First-principles data

hybrid DFT (HSE06) run on Y2MgSe4 [Fd-3m], interstitial Y (remark: further charges may be stable) finished: transition level above valence band (+3/+2) = 1.67 eV, transition level below conduction band (+3/+2) = 0.50 eV, transition level above valence band (+2/+1) = 2.11 eV, transition level below conduction band (+2/+1) = 0.05 eV, transition level above valence band (+1/0) = 2.13 eV, transition level below conduction band (+1/0) = 0.04 eV
r2SCAN+rVV10 with HSE06 band edges run on CdSc₂Se₄ [Fd-3m], samarium incorporated on the cadmium sublattice (remark: 4f levels left out) finished: transition level above valence band (+1/0) = 1.34 eV, transition level below conduction band (+1/0) = 0.01 eV
DD-RSH-CAM run on Li4WO5 [P-1], O vacancy, site 2i at 0.28 0.01 0.25 (remark: further charges may be stable) finished: transition level above valence band (+2/+1) = 4.82 eV, transition level below conduction band (+2/+1) = 1.81 eV, transition level above valence band (+1/0) = 5.41 eV, transition level below conduction band (+1/0) = 1.23 eV
r2SCAN+rVV10 with HSE06 band edges run on Ag2SnSe2S [Cmc21], Ag vacancy finished: transition level above valence band (0/-1) = 0.19 eV, transition level below conduction band (0/-1) = 0.62 eV
hybrid DFT (HSE06) run on c-BAs, copper interstitial finished: transition level above valence band (+1/0) = 1.79 eV, transition level below conduction band (+1/0) = 0.04 eV
hybrid DFT (HSE06) run on wurtzstannite Cu₂ZnGeS₄, nitrogen incorporated on the sulfur sublattice, site 2a at 0 0.68 0.36 (remark: further charges may be stable) finished: transition level above valence band (0/-1) = 0.57 eV, transition level below conduction band (0/-1) = 1.20 eV
hybrid DFT (HSE06) run on Cs3Al2Sb3 [P21/m], Sb on Al's site (remark: further charges may be stable) finished: transition level above valence band (0/-1) = 1.17 eV, transition level below conduction band (0/-1) = 0.08 eV, transition level above valence band (-1/-2) = 1.25 eV, transition level below conduction band (-1/-2) = 0.00 eV
r2SCAN+rVV10 with HSE06 band edges run on Pb₂O₃ [R-3], nitrogen incorporated on the oxygen sublattice (remark: further charges may be stable) finished: transition level above valence band (+2/+1) = 0.62 eV, transition level below conduction band (+2/+1) = 1.65 eV, transition level above valence band (+1/0) = 0.75 eV, transition level below conduction band (+1/0) = 1.53 eV, transition level above valence band (0/-1) = 0.91 eV, transition level below conduction band (0/-1) = 1.37 eV
hybrid DFT (HSE06) run on YBS₃O₁₂ [C2/c], silicon incorporated on the boron sublattice finished: transition level above valence band (+1/-1) = 4.34 eV, transition level below conduction band (+1/-1) = 3.22 eV
r2SCAN with HSE06 band edges run on β-Li3PO4 [Pmn21], Zn on Li's site, site 4b at 0.25 0.33 0.5 (remark: further charges may be stable) finished: transition level above valence band (+1/-1) = 6.12 eV, transition level below conduction band (+1/-1) = 1.89 eV
r2SCAN with HSE06 band edges run on BaAs2O6 [C2/c], K on Ba's site (remark: further charges may be stable) finished: transition level above valence band (0/-1) = 1.39 eV, transition level below conduction band (0/-1) = 3.61 eV
PBE0 run on α-quartz SiO₂ [P3₂21], pair made of a lithium interstitial and gallium incorporated on the silicon sublattice (remark: Ga_Si–Li_i(-2) can rearrange into a lower defect; the host may rearrange around Ga_Si–Li_i(-2); some electrons of Ga_Si–Li_i(-2) may be the host's own; Ga_Si–Li_i can rearrange into a lower defect) finished: transition level above valence band (0/-2) = 7.82 eV
PBE0 run on quartz-type GeO₂, pair made of yttrium incorporated on the germanium sublattice and fluorine incorporated on the oxygen sublattice finished: transition level above valence band (+1/0) = 1.63 eV, transition level above valence band (0/-2) = 5.52 eV
r2SCAN with HSE06 band edges run on Ca₂ZrO₄ [Pbam], lithium incorporated on the calcium sublattice (remark: further charges may be stable) finished: transition level above valence band (0/-1) = 0.93 eV, transition level below conduction band (0/-1) = 4.54 eV
DFT (r2SCAN) run on C [Fd-3m], Ge on C's site next to Sn on C's site (remark: Ge_C–Sn_C(+1) may not be converged; Ge_C–Sn_C(0) may not be converged) finished: transition level above valence band (+1/0) = 0.96 eV
hybrid DFT (HSE06) run on Sr2GaAlSe5 [Cmc21], Pr on Sr's site, site 4a at 0 0.12 0.38 (remark: 4f levels left out) finished: transition level above valence band (+1/0) = 2.24 eV, transition level below conduction band (+1/0) = 0.03 eV
DFT (r2SCAN) run on beta-Si₃N₄, pair made of germanium incorporated on the silicon sublattice and germanium incorporated on the silicon sublattice (remark: Ge_Si–Ge_Si(-4) has rearranged away from the named sites; Ge_Si–Ge_Si(-4) may not be converged; some electrons of Ge_Si–Ge_Si(-4) may be the host's own) finished: transition level above valence band (-2/-4) = 4.83 eV
hybrid DFT (HSE06) run on SrWO₄ [P4/nbm], oxygen self-interstitial finished: transition level above valence band (+2/+1) = 0.50 eV, transition level below conduction band (+2/+1) = 4.84 eV, transition level above valence band (+1/0) = 1.34 eV, transition level below conduction band (+1/0) = 4.00 eV, transition level above valence band (0/-2) = 2.84 eV, transition level below conduction band (0/-2) = 2.50 eV
r2SCAN+rVV10 with HSE06 band edges run on Ba₂MgBi₂ [Cmc2₁], aluminum incorporated on the magnesium sublattice finished: transition level above valence band (+1/0) = 0.94 eV, transition level below conduction band (+1/0) = 0.01 eV
r2SCAN with HSE06 band edges run on DyBi₂O₄I [P4/mmm], fluorine incorporated on the oxygen sublattice (remark: 4f levels left out) finished: transition level above valence band (+1/0) = 2.17 eV, transition level below conduction band (+1/0) = 0.00 eV
hybrid DFT (HSE06) run on Li2MgBr4 [Cmmm], Al on Mg's site finished: transition level above valence band (+1/-1) = 4.17 eV, transition level below conduction band (+1/-1) = 1.63 eV
DD-RSH-CAM run on β-Ga₂O₃, cadmium incorporated on the gallium sublattice, site 4i at 0.34 0 0.19 finished: transition level above valence band (0/-1) = 2.17 eV, transition level below conduction band (0/-1) = 3.56 eV
hybrid DFT (HSE06) run on α-Al₂O₃, pair made of yttrium incorporated on the aluminum sublattice and carbon incorporated on the aluminum sublattice (remark: C_Al–Y_Al(-4) has rearranged away from the named sites; the host may rearrange around C_Al–Y_Al(-4); C_Al–Y_Al(-5) can rearrange into a lower defect; C_Al–Y_Al(-5) has rearranged away from the named sites; the host may rearrange around C_Al–Y_Al(-5); C_Al–Y_Al(-5) may not be converged) finished: transition level above valence band (-4/-5) = 6.76 eV, transition level below conduction band (-4/-5) = 1.34 eV
DD-RSH-CAM run on zinc-blende CdSe [F-43m], selenium vacancy finished: transition level above valence band (+2/0) = 1.60 eV, transition level below conduction band (+2/0) = 0.42 eV
hybrid DFT (HSE06) run on Si, pair made of a hydrogen interstitial and a substitutional platinum impurity (remark: at or just beyond a band edge in HSE06) finished: transition level above valence band (-1/-2) = 1.24 eV, transition level below conduction band (-1/-2) = -0.09 eV
hybrid DFT (HSE06) run on Te₂SO₇ [Pmn2₁], terbium incorporated on the tellurium sublattice (remark: The perfect crystal gains by a distortion that a defect or a carrier set off in another calculation, so it is probably unstable at 0 K, and these numbers are for the undistorted form; 4f levels left out) finished: transition level above valence band (+1/-1) = 0.95 eV, transition level below conduction band (+1/-1) = 3.50 eV
hybrid DFT (HSE06) run on scheelite-type SrMoO₄ [I4₁/a], nitrogen incorporated on the oxygen sublattice (remark: further charges may be stable) finished: transition level above valence band (+3/+2) = 1.63 eV, transition level below conduction band (+3/+2) = 3.62 eV, transition level above valence band (+2/+1) = 1.78 eV, transition level below conduction band (+2/+1) = 3.46 eV, transition level above valence band (+1/0) = 1.98 eV, transition level below conduction band (+1/0) = 3.27 eV
hybrid DFT (HSE06) run on SrLaInO₄ [Pca2₁], strontium vacancy (remark: further charges may be stable) finished: transition level above valence band (+3/+2) = 0.82 eV, transition level below conduction band (+3/+2) = 3.49 eV, transition level above valence band (+2/-2) = 0.94 eV, transition level below conduction band (+2/-2) = 3.36 eV
hybrid DFT (HSE06) run on Tb₂Ti₂O₅S₂ [I4/mmm], hydrogen interstitial (remark: 4f levels left out) finished: transition level above valence band (+1/0) = 1.89 eV, transition level below conduction band (+1/0) = 0.00 eV
hybrid DFT (HSE06) run on MgCdTe₂ [Cm], cadmium self-interstitial (remark: further charges may be stable) finished: transition level above valence band (+2/+1) = 1.70 eV, transition level below conduction band (+2/+1) = 0.69 eV, transition level above valence band (+1/0) = 1.87 eV, transition level below conduction band (+1/0) = 0.52 eV
DD-RSH-CAM run on chalcopyrite ZnGeP₂ [I-42d], lithium incorporated on the zinc sublattice finished: transition level above valence band (0/-1) = 0.03 eV, transition level below conduction band (0/-1) = 1.88 eV
r2SCAN with HSE06 band edges run on cubic InN, tin incorporated on the indium sublattice (remark: further charges may be stable; Its formation energy is below zero at every Fermi level, so either the crystal takes up this defect in bulk, or a competing phase that would limit it isn't listed) finished: transition level above valence band (+1/0) = 0.46 eV, transition level below conduction band (+1/0) = 0.01 eV